Simulation summary

We ran DFT-r2SCAN on GaIrRuZn (space group F-43m, No. 216) and found that its average Bader volume of Ru is 15.6 Å^3, its average Bader volume of Ir is 18.3 Å^3, its average Bader volume of Zn is 9.8 Å^3 and its average Bader volume of Ga is 10.3 Å^3. We ran DFT-r2SCAN on LaSrZn2 (space group P4/mmm, No. 123) and found that its average Bader volume of Sr is 22.1 Å^3, its average Bader volume of La is 26.0 Å^3 and its average Bader volume of Zn is 31.7 Å^3. When CoNi6Pt5 (space group Immm, No. 71) is calculated with DFT-r2SCAN, the average Bader volume of Co is 10.4 Å^3, the average Bader volume of Ni is 10.1 Å^3 and the average Bader volume of Pt is 16.4 Å^3. We ran r2SCAN+rVV10 on GeS3Te4Y8 (space group R-3m, No. 166) and found that its average Bader volume of Y is 16.4 Å^3, its average Bader volume of Ge is 33.8 Å^3, its average Bader volume of Te is 39.2 Å^3 and its average Bader volume of S is 28.3 Å^3. We ran DFT-r2SCAN on Au3Ba2Pd (space group Pmm2, No. 25) and found that its average Bader volume of Ba is 26.4 Å^3, its average Bader volume of Pd is 26.1 Å^3 and its average Bader volume of Au is 29.5 Å^3. We ran DFT-r2SCAN on LaN6Nd5 (space group C2/m, No. 12) and found that its average Bader volume of La is 19.3 Å^3, its average Bader volume of Nd is 17.8 Å^3 and its average Bader volume of N is 16.7 Å^3. We ran DFT-r2SCAN on Ge4Sc2V3 (space group Pnma, No. 62) and found that its average Bader volume of Sc is 11.1 Å^3, its average Bader volume of V is 11.7 Å^3 and its average Bader volume of Ge is 21.7 Å^3. When Al7Cu5Np (space group Imm2, No. 44) is calculated with DFT-r2SCAN, the average Bader volume of Np is 21.5 Å^3, the average Bader volume of Cu is 16.8 Å^3 and the average Bader volume of Al is 12.2 Å^3. We ran DFT-r2SCAN on LaVOTe2 (space group C2/m) and found that its average Bader volume of La is 20.4 Å^3, its average Bader volume of V is 11.7 Å^3, its average Bader volume of O is 13.2 Å^3 and its average Bader volume of Te is 35.0 Å^3. We ran DFT-r2SCAN on Mg12Pt7Sr2 (space group P-6, No. 174) and found that its average Bader volume of Sr is 19.4 Å^3, its average Bader volume of Mg is 6.6 Å^3 and its average Bader volume of Pt is 43.1 Å^3. When Ag5Ba3 (space group Cmcm, No. 63) is calculated with DFT-r2SCAN, the average Bader volume of Ba is 30.7 Å^3 and the average Bader volume of Ag is 32.0 Å^3. When AgLaMg (space group P-62m, No. 189) is calculated with DFT-r2SCAN, the average Bader volume of La is 26.6 Å^3, the average Bader volume of Mg is 12.0 Å^3 and the average Bader volume of Ag is 40.4 Å^3. We ran DFT-r2SCAN on As2CuSr (space group Cmcm, No. 63) and found that its average Bader volume of Sr is 18.7 Å^3, its average Bader volume of Cu is 14.5 Å^3 and its average Bader volume of As is 25.7 Å^3. When Rb2S2SeZr (space group Cmcm, No. 63) is calculated with r2SCAN+rVV10, the average Bader volume of Rb is 29.2 Å^3, the average Bader volume of Zr is 14.0 Å^3, the average Bader volume of Se is 48.0 Å^3 and the average Bader volume of S is 33.5 Å^3. When LuTe3Y (space group C2, No. 5) is calculated with r2SCAN+rVV10, the average Bader volume of Lu is 15.7 Å^3, the average Bader volume of Y is 16.2 Å^3 and the average Bader volume of Te is 45.3 Å^3. We ran DFT-r2SCAN on Ca2Pt3Si4Ta (space group P-4m2, No. 115) and found that its average Bader volume of Ca is 12.9 Å^3, its average Bader volume of Ta is 16.2 Å^3, its average Bader volume of Pt is 25.9 Å^3 and its average Bader volume of Si is 14.8 Å^3.